Formula & Symmetry & Case & Functional & Average volume per atom [Å^3/atom] \\
\hline
FeSbO4 & I41md & -2.4% biaxial strain in the (001) plane & r²SCAN & 10.7 \\
Co3Ge & Fm-3m & - & GAM & 11.4 \\